According to r2SCAN meta-GGA, Sc3InN4 in R-3m has a calculated minimum direct band gap of 2.064 eV.
At the DFT (PBEsol) level, a sheet of ZnGeCl6 shows a conduction band minimum below the vacuum level of 4.98 eV.
At the DFT (PBEsol) level, K2MgO2 in Immm shows an E_form of -1.59 eV atom⁻¹.
According to MACE-MPA-0 (machine-learned potential), YScIn2N4 in P2/m (+1% uniaxial deformation along [100], cell otherwise fixed) has an energy difference ΔE with respect to the unstrained lattice of 0.895 meV/atom and a uniaxial stress (tension positive) of 2.162 GPa.
At the MACE-MPA-0 (machine-learned potential) level, 8H-SiC in P63mc (-0.8% biaxial strain in the (0001) plane) shows an energy difference ΔE with respect to the unstrained lattice of 2.427 meV/atom and an average of the two in-plane principal stresses (tension taken as positive) of -4.658 GPa.
According to MACE-MPA-0 (machine-learned potential), Ti3NbCo8 in R3m (ε_biax = -1.5% in the (11-20) plane) has an energy difference ΔE with respect to the unstrained lattice of 5.355 meV/atom and an average of the two in-plane principal stresses (tension taken as positive) of -4.650 GPa.
According to DFT (PBE), PbSiGe2 in P3m1 has a mass density of 5.797 g/cm^3, an average nearest-neighbor distance of 2.535 angstrom, a lattice parameter a of 4.225 angstrom, a lattice constant c of 21.15 angstrom and an avg. NN distance at the Pb site (4 neighbors) of 2.707 angstrom.
At the r²SCAN+rVV10 level, WReTe4 in P-6m2 shows a cell volume per atom of 26.2 A^3/atom.
According to PET-OMat-S (machine-learned potential), LiAlS2 in P3m1 (remark: without LO-TO splitting) has a top zone-centre optical mode of 554 1/cm.
At the DFT-LDA level, a sheet of WMo3O12 (remark: doubtful) shows an ionisation energy of 8.83 eV.
At the PET-OMat-S (machine-learned potential) level, PbSi4Ge5 in R3m shows a minimum optical phonon frequency ω_min at the Γ point (imaginary modes negative) of 30.48 1/cm.
According to DFT (PBEsol), a 2D form of GaN has a conduction band minimum below the vacuum level of 3.40 eV.
At the EAM (force field) level, Co3Cu in C2/m shows a Hill-averaged shear modulus GH of 62.05 GPa, an E_VRH of 165.5 GPa, a ν_VRH of 0.334, a polycrystalline longitudinal sound velocity of 5.303 km/s, a S-wave velocity of the polycrystalline material of 2.651 km/s and a ΘD (elastic) of 394.5 K.
According to WC, layered LiTiO2 has a DOS at EF of 0.376 states/eV per atom and a Fermi-surface average of vF of 4.532 10⁵ m/s.
According to MACE-MPA-0 (machine-learned potential), pseudocubic CdIn2Se4 (ε_biax = -0.5% in the (001) plane) has an energy difference ΔE with respect to the unstrained lattice of 0.191 meV/atom and an average of the two in-plane principal stresses (tension taken as positive) of -0.200 GPa.
At the DFT (PBE) level, TiVO4 in I-4m2 (+1% uniaxial deformation along [001], cell otherwise fixed) shows a net magnetization of 0.17 μ_B/atom.
According to DFT (PBEsol), Si5GeN8 in Cc (-1.6% uniaxial strain along [100]) has a calculated band-gap energy of 4.21 eV.
At the DFT-LDA level, In4PAs2Sb in Pm shows a minimum first-shell distance around In of 2.548 angstrom and a longest In bond length in the first coordination shell of 2.767 angstrom.
According to PW91, CsCl-type RuSi in Pm-3m has a cell volume per atom of 12.8 A^3/atom.
At the DFT (PBE) level, Ca2BiTaO6 in P2_1/c shows a cell volume per atom of 14.4 A^3/atom.
According to DFT (PBE), Na2InGa in F-43m has a bulk modulus of 23 GPa.
According to PBE+D3(BJ), NbPBr in P-6m2 (remark: doubtful) has a density of states within about 0.2 eV of the Fermi energy of 0.397 states/eV per atom.
According to DFT (PBEsol), AuCu3Sn4 in C2/m (ε_biax = -1.5% in the (001) plane) (remark: doubtful) has an average of the two in-plane principal stresses (tension taken as positive) of -2.497 GPa.
At the PBE+D3(BJ) level, Mo4S7Se in Pm (+2.25% uniaxial strain along [010]) shows a longest Se bond length in the first coordination shell of 2.530 angstrom and an avg. transverse strain εT of -0.423 %.